Simulation summary

Au5Cu7 (#12), neutral O at an interstitial site (O(i)), 36-atom supercell, Au-rich conditions
functional: r2SCAN
ΔEf: -0.31 eV

LaRuNAs (#129), neutral N vacancy (V(N)), 32-atom supercell, referenced to the pure elements
functional: PBEsol
ΔEf: 1.21 eV

TaW3S7Te (#1), neutral S vacancy (V(S)) (site 5 of 7), 24-atom supercell, referenced to the pure elements
functional: vdW-DF3-opt2
remark: doubtful: it includes the strain energy of another functional's geometry
ΔEf: 3.51 eV

ScPtPd2 (#123), neutral Sc vacancy (V(Sc)), 32-atom supercell, referenced to the pure elements
functional: r2SCAN
ΔEf: 5.17 eV

LaPd4Zn (#65), neutral Pd vacancy (V(Pd)) (8-fold site), 36-atom supercell, referenced to the pure elements
functional: HSE06
remark: doubtful: it includes the strain energy of another functional's geometry
ΔEf: 1.83 eV

Sr3Ga8 (P-1), neutral Ga vacancy (site 2 of 4), 44-atom cell, Ga-rich
functional: HSE06
remark: doubtful: it includes the strain energy of another functional's geometry
ΔEf: 1.96 eV

Nb2MoGa2 (#127), neutral Nb-on-Ga antisite (Nb(Ga)), 30-atom supercell, referenced to the pure elements
functional: r2SCAN
ΔEf: 3.42 eV

ScZrCu10 (#47), neutral Cu vacancy (V(Cu)) (site 1 of 5), 24-atom supercell, referenced to the pure elements
functional: r2SCAN
ΔEf: 1.08 eV

ZrVO4 (#12), neutral O vacancy (Vac(O)) (site 1 of 4), 36-atom supercell, referenced to the pure elements
functional: PBEsol
ΔEf: 5.65 eV

Al7P2As5 (#119), neutral Al vacancy (V(Al)) (site 1 of 4), 70-atom supercell, referenced to the pure elements
functional: r2SCAN+D4
remark: doubtful: it includes the strain energy of another functional's geometry
ΔEf: 4.68 eV

YPd5Ga (#123), neutral interstitial Ga (Ga(i)), 28-atom supercell, referenced to the pure elements
functional: PET-OMAD-S (machine-learned potential)
ΔEf: -1.88 eV

In6N2PAs3 (#1), neutral P-on-As antisite (P(As)) (site 2 of 3), 24-atom supercell, referenced to the pure elements
functional: PBEsol+D3(BJ)
remark: doubtful: it includes the strain energy of another functional's geometry
ΔEf: 0.05 eV

Ti5Pd3 (#123), neutral Pd-on-Ti antisite (Pd(Ti)) (site 3 of 3), 32-atom supercell, Ti-rich conditions
functional: HSE06
remark: doubtful: it includes the strain energy of another functional's geometry
ΔEf: 1.78 eV

LiBa5Nb4O15 (R-3m), neutral O vacancy (site 1 of 3), 25-atom cell, from the pure elements
functional: r2SCAN+rVV10
ΔEf: 6.94 eV

MgScTiS4 (#74), neutral Sc-on-Mg antisite (Sc(Mg)), 28-atom supercell, referenced to the pure elements
functional: PBEsol
ΔEf: -0.57 eV

TaAs2 (#12), neutral As vacancy (V(As)) (8-fold site), 36-atom supercell, Ta-rich conditions
functional: PBEsol
ΔEf: 2.45 eV